Calculated properties

* Mo in Im-3m, randomly placed Hf atoms on Mo sites, 3.0 per 100 lattice sites: DFT (PBEsol) typical Hf–Hf nearest-neighbor distance 5.33 angstrom, typical nearest-neighbor distance from Hf to Mo 2.74 angstrom, typical Mo–Mo nearest-neighbor distance 2.69 angstrom
* Si0.5Ge0.5(100)-(2×1), with one H on each dimer atom, then modified (added O: 1.6 per nm²), recoil ejection of SiO2 from the surface, kick along the outward normal to the group SiO2 as a whole with ligands that it shared with its neighbours, which has 1 Si-Si, 1 Si-Ge and 2 O-Si bonds to the surface and whose Si lies 2.70 Å below the highest atom, 1.22 nm² cell at 0 K: PBEsol on r2SCAN geometries (remark: not checked against measurements) energy cost of removing a neutral SiO₂ group with both fragment and surface held rigid 11.51 eV
* reaction [La(C₃H₃O₄)(H₂O)₈]²⁺ ⇌ [La(C₃H₂O₄)(H₂O)₈]⁺ + H⁺ in aqueous solution, ligand, in any protonation state: malonate: ωB97M-V/SMD//B3LYP-D4 with 12 explicit outer waters (remark: this method missed its lab check; the method's mean absolute error on like measurements is 1.6 log units) negative base-10 logarithm of the acid dissociation constant at 25 °C -0.8, ΔG° of reaction at 25 °C -4.3 kJ/mol
* CH₂CN* → CHCN* + H* on the Ni/Si-terminated NiSi(010) surface (lattice parameters b < a < c): r2SCAN+rVV10//rev-vdW-DF2 (remark: not checked against measurements) reaction energy at infinite separation of the adsorbed species 0.25 eV
* dissociative ionization of gaseous ZrCl₄(PH₃) into ZrCl₃(PH₃) + Cl⁺ + 2 e⁻ by electron impact: CCSD(T)//ωB97X-D3(BJ) (remark: not checked against measurements) minimum energy thermochemically required for the reaction at 0 K 17.63 eV
* GaSb (F-43m) with Sn on 1.56% of the Ga sites (2.7×10²⁰ cm⁻³), periodic array of neutral dopants, at the undoped r2SCAN+rVV10 lattice, no spin-orbit coupling: TASK on r2SCAN geometries (remark: not checked against measurements) rms electron–impurity matrix element times supercell volume at momentum transfer 0.89 Å⁻¹, 0.18 eV from the band edge 86 eV Å³
* 4H-silicon carbide, Au_Si center, 4H polytype, charge 0, spin 3/2, on the hexagonal site of Si, about C3v symmetry, nucleus: C with 3 Si at 1.85 Å and 1 Au at 2.13 Å, 2.13 Å from the atom with the most spin: r2SCAN on HSE06 geometries (remark: in a test radical the isotropic part was over 25% off the all-electron value) ¹³C isotropic hyperfine parameter a_iso 22.0 MHz, axial component b of the carbon-13 hyperfine tensor (A∥ = a + 2b) 10.6 MHz
* reaction NiCp(NO)* → Ni(cyclo[CCHCHCHCH])(NO)* + H* on Ni-terminated δ-Ni2Si(100) (axes b < a < c) precovered with 15.3 Si per nm², surface cell area 1.05 nm²: r2SCAN+rVV10//rev-vdW-DF2 (remark: this method puts whole depositions too far uphill; the surface itself rearranges; an adsorbed state may be short-lived) reaction energy at infinite separation of the adsorbed species -0.26 eV
* lanthanum-doped HfO₂, antipolar orthorhombic phase (Pbca), 12.5% of cation sites doped, 3.12% of oxygen sites vacant as compensation, εxx = εyy = +2% referred to the polar phase's (001) plane, this phase's own lowest-energy orientation, one SQS realization, Hf₂₈La₄O₆₂: r2SCAN+rVV10 (remark: not checked against measurements) smallest of the three pseudocubic lattice parameters 4.994 angstrom, intermediate pseudocubic lattice parameter 5.196 angstrom, longest pseudocubic axis 5.374 angstrom
* Ga₇AlAs₈ in F4̄3m, Be_Al center, ordered phase of the alloy, optimal growth conditions for incorporation, chemical potentials of -0.1 eV (Be) and -0.94 eV (Al) relative to their elemental references: r2SCAN with HSE06 band edges (remark: not checked against measurements) defect formation energy at the valence band maximum (q = -1) 0.52 eV, formation energy for EF in the middle of the band gap -0.22 eV
* ligand redistribution WH₃Br₂(g) + BH₃(g) → WH₄Br(g) + BH₂Br(g): PW6B95-D3(BJ)//ωB97X-D3(BJ) (remark: not checked against measurements; strong spin-orbit coupling is left out) ΔrH(298 K) 71.5 kJ/mol
* CH₃N(CH)CH* dissociation into CH₃NCH* and CH* on the Al/Ru-terminated RuAl(110) surface: optB88-vdW//rev-vdW-DF2 (remark: not checked against measurements) reaction energy at infinite separation of the adsorbed species -1.14 eV
* reaction ScCp3(g) + SiH3CH3(g) → ScSi(s) + 43/14 CpH(g) + 9/14 CH4(g): ωB97M-V with measured sublimation enthalpies and rev-vdW-DF2's formation energy of the solid (remark: this method missed its lab check) change in enthalpy on reaction, ΔH, at 298 K 1.66 eV
* gaseous Mn(EtCp)(OH), name: (ethylcyclopentadienyl)(hydroxo)manganese: ωB97M-V//ωB97X-D3(BJ) (remark: spin-contaminated) Mn 4s character of the excess-electron orbital in the relaxed anion 54 %, Mn 3d character of the excess-electron orbital in the relaxed anion 21 %, excess-electron orbital weight outside the occupied free-atom shells (relaxed anion) 21 %, root-mean-square orbital radius r_rms of the excess electron (relaxed anion) 2.5 angstrom
* fluorinated monoclinic HfO₂(1̄11) surface at a F coverage of 18.3 nm⁻², reaction Hf(py)* + 4 F* → Hf vacancy + HfF4(py)(g) (py = pyridine) at a top Hf atom (originally bonded to 6 F; already out on the surface, 6.3 Å from its lattice site), with surface reconstruction, 1.31 nm² surface cell: r2SCAN+rVV10 (remark: not checked against measurements; the surface has many rebuilt forms, and lower ones may exist; the surface is metastable, as it has a lower form) E_des(etch product) 3.27 eV
* amorphous oxide with a metal composition of In:Ga:Zn = 2:1:3, O atom (bonded to 2 Ga and 2 Zn; 2.29 Å from the defect) at an O vacancy (charge +2; the missing O was bonded to 2 Ga and 2 Zn; nearest metals Ga at 2.1 Å, Zn at 2.2 Å, Zn at 2.4 Å, Ga at 2.4 Å and Zn at 3.2 Å): DFT (r2SCAN) (remark: such values missed their lab check; a learned potential made the glass) ¹⁷O quadrupolar coupling constant C_Q -3.32 MHz, ηQ 0.39
* •N≡Si2Ga dangling bond with an added F, near the interface of Si₃N₄ on polar-face Al₀.₂₅Ga₀.₇₅N, amorphous Si₃N₄ on Al₀.₂₅Ga₀.₇₅N(0001) (metal polarity), interface 1, 1.3 Å into the Si₃N₄: DFT (r2SCAN) (remark: one site in one model; shallow levels aren't counted; a lower structure may be missing; the passivant doesn't stay bonded at the defect; the defect moves or rebonds away from this site) lowest-energy charge state with the Fermi level at the Al₀.₂₅Ga₀.₇₅N valence band edge -1 e, stable charge q at the Al₀.₂₅Ga₀.₇₅N conduction-band edge Fermi level position -2 e
* Ta₄N₃ in I4/mmm, La_Ta center, vacancy-ordered rock-salt structure, lowest-energy inequivalent site: optB86b-vdW on r2SCAN geometries (remark: not checked against measurements) defect formation energy of dissolved La, chemical potentials fixed by bulk La and bulk Ta 1.40 eV
* amorphous In-Ga-Zn oxide (In:Ga:Zn = 2:1:1), O atom (bonded to 3 In and 1 Zn; 3.05 Å from the defect) at an O vacancy (charge 0; the missing O was bonded to 1 In and 2 Ga; nearest metals Ga at 1.1 Å, Ga at 1.7 Å, In at 2.6 Å, In at 3.0 Å and Zn at 3.3 Å): HSE06 on r2SCAN geometries (remark: such values missed their lab check; a learned potential made the glass; the sign means little, as η is near 1) ¹⁷O quadrupolar coupling constant C_Q 1.15 MHz
* a-GaZnO (Ga:Zn = 1:1), O atom (bonded to 2 Ga and 1 Zn; 2.47 Å from the defect) at interstitial H (charge -1; as a hydroxyl; nearest metals Zn at 2.2 Å, Ga at 2.5 Å, Zn at 2.5 Å, Zn at 2.7 Å and Ga at 3.0 Å): HSE06 on r2SCAN geometries (remark: such values missed their lab check; a learned potential made the glass; metals trap two of the electrons; the sign means little, as η is near 1) ¹⁷O quadrupolar coupling constant C_Q 4.74 MHz
* monoclinic HfO2 in P21/c, vacancy on O's site, threefold O site, neutral: r2SCAN + T-matrix (remark: not checked against measurements; the host's anharmonic force constants fit less well than usual; a lower structure may have been missed; this charge state may not be the stable one) ν_res, lowest resonant scattering frequency of phonons, sharp or broad, from phase shifts 3.0 THz
* bare Ni(111), ordered monolayer of the thiol C11H22S (R-SH → RS* + ½ H2, R = undec-10-enyl), 3.85 molecules per nm², 1 per cell: rev-vdW-DF2 (remark: this kind of calculation missed its lab check; such tilts were far too large) cant angle of the chains from the surface normal 51 degrees
* amorphous In-Ga-Zn oxide (In:Ga:Zn = 2:2:1), hydroxyl's H at interstitial H (charge -1; with two electrons trapped on metals): HSE06 on r2SCAN geometries (remark: such values missed their lab check, which had only other elements; a learned potential made the glass; some sites may ionize in a larger cell; some sites aren't minima in HSE06; some sites include a lasting rearrangement of the glass; most sites are probably less stable than at charge +1) mean abs(C_Q) for ²H over 33 sites 0.239 MHz, unsigned quadrupolar coupling C_Q of the ²H nucleus, lowest value among 33 sites 0.115 MHz, largest absolute ²H quadrupole coupling constant C_Q among 33 sites 0.313 MHz, standard deviation (1σ) of the magnitude of the ²H quadrupolar coupling constant C_Q over 33 sites 0.044 MHz, mean ²H abs(C_Q), 5 sites whose O is bonded to 2 In 0.254 MHz
* substitutional Cl at the O site in a-InGaZnO with In:Ga:Zn = 1:4:1, mean across sites: HSE06 (relaxed in HSE06) (remark: a learned potential made the glass; not checked against measurements; the sites that gave a value needn't be typical) reaction energy for filling the oxygen vacancy with ½Cl₂ (charge state 0 → +1, Fermi level at the CBM, negative if favorable) -1.49 eV, reaction energy for filling the oxygen vacancy with ½Cl₂ (charge state +2 → +1, Fermi level at the CBM, negative if favorable) -2.08 eV
* amorphous oxide with a metal composition of In:Ga:Zn = 10:1:1, O atom (bonded to 3 In; 3.77 Å from the defect) at interstitial H (charge -1; as H on metal; nearest metals In at 1.8 Å, Zn at 2.2 Å, In at 2.8 Å, In at 3.2 Å and In at 3.2 Å): DFT (r2SCAN) (remark: not checked against measurements; a learned potential made the glass; usually not the lowest form at this charge; includes a lasting rearrangement of the glass; without the cell's charged background, about 0.2 eV higher per unit of positive charge; with the core hole its sign may differ) ΔEB(O 1s, initial state) with respect to the pristine-film O average -0.45 eV, initial-state O 1s core-level binding energy shift relative to the same atom in the defect-free structure -0.31 eV
* TS3 structure on the In–As cleavage pathway of In(OH)₂(H₂O)-AsH₂ (a molecular model of InAs) reacting with HF in water, 2 further explicit waters, etchant at 1 mol/L, a path on which the metal first binds the new group; at this point: In-As breaks: ωB97M-V/SMD//B3LYP-D4 In–As(leaving group) Wiberg bond index 0.11, IAO partial charge of the central In 1.59 e, IAO atomic charge on the departing As atom 0.15 e
* α-cristobalite SiO2(101) with 4.9 single silanols per nm², band of the Si-O stretch of O bonded to Hf and Si (mixed with the Hf-O stretch of O bonded to Hf and Si; one mode per cell) at the reacting site before the step O-Hf(OMe)3* → O-HfH(OMe)2* + H2C=O (earlier: Hf(OMe)4 monomer binds at O-H and loses OMe as MeOH), 1.6 nm² cell: DFT (PBEsol) (remark: not checked against measurements) out-of-plane IR intensity per cell 460 km/mol
* In₂O₃ (amorphous), In atom (bonded to 5 O at 2.10 to 2.21 Å), quenched sample no. 7, free of defects: HSE06 on r2SCAN geometries (remark: such values missed their lab check, which had only other elements; a learned potential made the glass) ¹¹⁵In NQCC (C_Q) -158 MHz
* Si₅₂N₅₆H₁₆ model of Si-rich a-SiN:H with 13% hydrogen content, reaction Si-N + HCl → Si-Cl + H-N of one molecule with one Si-N bond, at a typical 1.71 Å bond making Si–N–Si angles of 105° and 117°, target Si bonded to 4 N, leaving N to 3 Si: r2SCAN+rVV10 (remark: this method missed its lab check on reaction energies; the glass is a bond-switching model; the attacked bond doesn't fully break) reaction Gibbs energy at 25 °C and 1 bar partial pressure of each gas 1.58 eV, reaction Gibbs energy at 400 °C and 1 bar partial pressure of each gas 2.19 eV, reaction Gibbs energy at 900 °C and 1 bar partial pressure of each gas 2.98 eV
* rhombohedral perovskite lanthanum aluminum oxide, Ti_Al center, M_tot = 0 μ_B at q = +1, M_tot = 1 μ_B at q = 0: hybrid DFT (HSE06) (remark: from an extrapolated curve; such barriers missed their lab check, and real ones can be far lower) Eb,n (classical, CC diagram, q = +1 before capture) 0.04 eV
* palladium in Fm3̄m, stretched along [100], otherwise unconstrained: DFT (PBEsol) (remark: past the first instability in r2SCAN) true tensile stress at 7.5% strain 7.42 GPa, true tensile stress at 10% strain 10.6 GPa, true tensile stress at 12.5% strain 14.0 GPa, true tensile stress at 15% strain 17.1 GPa, true tensile stress at 17.5% strain 20.0 GPa, true tensile stress at 20% strain 22.4 GPa
* a-InGaO (In:Ga = 1:5), In atom (bonded to 5 O at 2.07 to 2.26 Å), quenched sample no. 8, free of defects: DFT (r2SCAN) (remark: such values missed their lab check, which had only other elements; a learned potential made the glass) ¹¹⁵In NQCC (C_Q) 197 MHz, ηQ 0.58